DFT results

Crystal & System & Method & Effective coordination number of N & Mean bond length around N [Å] \\
\hline
rock-salt Ga0.75Sc0.25N doped with 2.08 at.% B (cation basis) & 0 GPa, Ga35Sc12BN48 quasirandom supercell, single configuration & r²SCAN+rVV10 & 5.5 & 2.092 \\